ωB97X-D3(BJ) gives the pre-reactive complex of the gas-phase protonolysis reaction Sn(N(CH$_{3}$)$_{2}$)4 + CH$_{3}$OH -> Sn(N(CH$_{3}$)$_{2}$)3(CH$_{3}$O) + HN(CH$_{3}$)$_{2}$ (singlet state) a tin–nitrogen distance for the bond that the reaction cleaves of 2.04 Å, a Mayer bond order of the Sn–N bond broken in the reaction of 0.76, a hydrogen–oxygen distance for the bond that the reaction cleaves of 0.98 Å, a Mayer bond order of the H–O bond broken in the reaction of 0.92, a Sn-O internuclear distance for the bond formed in going from reactants to products of 3.97 Å and a Sn–O Mayer BO (bond made in the reaction) of 0.00.